the gas-phase dissociation BBr3(OMe2)⁺ → BBr2(OMe2)⁺ + Br
functional: ωB97M-V//ωB97X-D3(BJ)
remark: not checked against measurements
energy change on dissociation at 0 K: 0.28 eV

gas-phase dissociation AlMePh⁻ → AlMe + Ph⁻
functional: ωB97M-V//ωB97X-D3(BJ)
remark: not checked against measurements
energy change on dissociation at 0 K: 2.28 eV

gas-phase dissociation TaF5(OH2)⁺ (rearranged) → TaF5 + H2O⁺
functional: ωB97M-V//ωB97X-D3(BJ)
remark: not checked against measurements
energy change on dissociation at 0 K: 1.52 eV

gas-phase dissociation Si(O)MeF⁺ → SiOF + CH3⁺
functional: ωB97M-V//ωB97X-D3(BJ)
remark: not checked against measurements
energy change on dissociation at 0 K: 3.14 eV

gas-phase dissociation MoO(OEt)⁻ → MoO + OEt⁻
functional: ωB97M-V//ωB97X-D3(BJ)
remark: not checked against measurements
energy change on dissociation at 0 K: 3.94 eV

gas-phase dissociation WEtF5⁻ → WF5⁻ + C2H5
functional: ωB97M-V//ωB97X-D3(BJ)
remark: not checked against measurements
energy change on dissociation at 0 K: 2.40 eV

gas-phase dissociation InMePh⁻ → InMe⁻ + Ph
functional: ωB97M-V//ωB97X-D3(BJ)
remark: not checked against measurements
energy change on dissociation at 0 K: 3.00 eV

InH3(OH2)⁻(g, loosely bound complex) → InH3⁻(g) + H2O(g)
functional: ωB97M-V//ωB97X-D3(BJ)
remark: not checked against measurements
energy change on dissociation at 0 K: 0.39 eV

gas-phase dissociation MgCp(NHMe)⁺ → Mg(NHMe) + Cp⁺
functional: ωB97M-V//ωB97X-D3(BJ)
remark: not checked against measurements
energy change on dissociation at 0 K: 4.62 eV

dissociation of gaseous GaHI2⁺ into GaHI and I⁺
functional: ωB97M-V//ωB97X-D3(BJ)
remark: not checked against measurements
energy change on dissociation at 0 K: 4.00 eV

the gas-phase dissociation SiCl2Br⁺ → SiClBr + Cl⁺
functional: ωB97M-V//ωB97X-D3(BJ)
remark: not checked against measurements
energy change on dissociation at 0 K: 8.04 eV

unimolecular decomposition ZrO(OH)2⁻ → O + Zr(OH)2⁻ in vacuum
functional: ωB97M-V//ωB97X-D3(BJ)
remark: not checked against measurements
energy change on dissociation at 0 K: 7.86 eV

gas-phase dissociation AlH2(iPr)⁻ → AlH2 + iPr⁻
functional: ωB97M-V//ωB97X-D3(BJ)
remark: not checked against measurements
energy change on dissociation at 0 K: 3.57 eV

gas-phase dissociation SnCl3(OSiH3)⁺ → SnCl3 + SiH3O⁺ (rearranged)
functional: ωB97M-V//ωB97X-D3(BJ)
remark: not checked against measurements; the ion is at best metastable
energy change on dissociation at 0 K: -0.62 eV

gas-phase dissociation InMe(PH3)⁺ → In(PH3)⁺ + CH3
functional: ωB97M-V//ωB97X-D3(BJ)
remark: not checked against measurements
energy change on dissociation at 0 K: 0.64 eV

gas-phase dissociation AlCl2(OiPr)⁻ → AlCl(OiPr)⁻ + Cl
functional: ωB97M-V//ωB97X-D3(BJ)
remark: not checked against measurements
energy change on dissociation at 0 K: 3.85 eV